[PBE] Fe2O3 (iron(III) oxide) (P6/mmm): formation enthalpy = -0.99 eV/atom; vs observed: Fe2O3 (hematite, R-3c): formation enthalpy -196.5 kcal/mol (298 K)